compound, system, functional, remark, reactant adsorption energy (negative if bound) [eV]
bare Si(001)-2×1, "reaction H2O(g) → OH* + H* (dissociative adsorption) at facing atoms of two dimer rows (bare Si and bare Si), 2.36 nm² surface cell", r2SCAN+rVV10, not checked against measurements, -0.95